- Al$_3$PAsSb (P3m1): GGA-PBE computed minimum direct energy gap 0.577 eV
- ordered Sc$_{0.75}$Al$_{0.25}$N (R$\bar{3}$m): r²SCAN volume per atom 10.6 Å^3/atom